Calculated properties

| formula | space group | case | method | remark | result |
|---|---|---|---|---|---|
| AlCr2C MAX phase | - | Sr at infinite dilution | r²SCAN | it replaces Al | ΔH_sol at saturation 4.22 eV; relaxation volume ΔV_rel 15.7 Å³ per solute atom |
| Nb5Ge3 | I4/mcm | dilute B solute on Ge's site | r²SCAN | - | ΔH_sol at saturation 1.13 eV; relaxation volume ΔV_rel -8.8 Å³ per solute atom |
| MnP-type NiSi | - | Ir at infinite dilution | r²SCAN | it replaces Ni | ΔH_sol at saturation 0.09 eV; relaxation volume ΔV_rel 5.5 Å³ per solute atom |
| orthorhombic Cu2GeSe3 | Imm2 | dilute P solute | r²SCAN | it replaces Se | ΔH_sol at saturation -0.06 eV; relaxation volume ΔV_rel -9.2 Å³ per solute atom |
| delta-TaN | Fm-3m, #225 | Cu at infinite dilution | r²SCAN | it replaces Ta | ΔH_sol at saturation 0.52 eV; relaxation volume ΔV_rel -1.8 Å³ per solute atom |
| Zn6La2Ge3 | P-62m, #189 | Ga at infinite dilution | r²SCAN | it replaces Ge | ΔH_sol at saturation 0.09 eV; relaxation volume ΔV_rel 1.0 Å³ per solute atom |
| D019 SnFe3 | P63/mmc, #194 | Co at infinite dilution | r²SCAN | it replaces Fe | ΔH_sol at saturation 0.55 eV; relaxation volume ΔV_rel -0.8 Å³ per solute atom; solute magnetic moment 1.9 μB |
| CoHfSi | Pnma, #62 | Ga at infinite dilution | r²SCAN | it replaces Si | ΔH_sol at saturation 0.21 eV; relaxation volume ΔV_rel 2.7 Å³ per solute atom |
| InEu3O | Pm-3m, #221 | dilute nitrogen atom occupying an oxygen lattice site | r2SCAN+rVV10 | - | ΔH_sol at saturation 0.02 eV; relaxation volume ΔV_rel 2.9 Å³ per solute atom; solute magnetic moment -0.2 μB |
| Ti2AlN | P63/mmc | dilute Cr solute | r²SCAN | it replaces Al | ΔH_sol at saturation 0.68 eV; relaxation volume ΔV_rel 0.7 Å³ per solute atom; solute magnetic moment 3.2 μB |
| CaF2-type CoSi2 | - | Pt at infinite dilution | r²SCAN | it replaces Co | ΔH_sol at saturation -0.02 eV; relaxation volume ΔV_rel 9.1 Å³ per solute atom |
| Ru7W | P-6m2, #187 | Au at infinite dilution | r²SCAN | it replaces Ru | ΔH_sol at saturation 0.91 eV; relaxation volume ΔV_rel 3.0 Å³ per solute atom |
| Ga2NiY | Cmcm, #63 | Al at infinite dilution | r²SCAN | it replaces Ga | ΔH_sol at saturation 0.24 eV; relaxation volume ΔV_rel 0.9 Å³ per solute atom |
| L12 GaFe3 | Pm-3m, #221 | Si at infinite dilution | r²SCAN | it replaces Ga | ΔH_sol at saturation -0.02 eV; relaxation volume ΔV_rel -2.7 Å³ per solute atom; solute magnetic moment -0.2 μB |
| MnB4 | Pnnm, #58 | dilute oxygen atom occupying a boron lattice site | r²SCAN | - | ΔH_sol at saturation 4.94 eV; relaxation volume ΔV_rel 2.5 Å³ per solute atom |
| Pd3S | Cmcm, #63 | Cu at infinite dilution | r²SCAN | it replaces Pd | ΔH_sol at saturation 0.32 eV; relaxation volume ΔV_rel -2.3 Å³ per solute atom |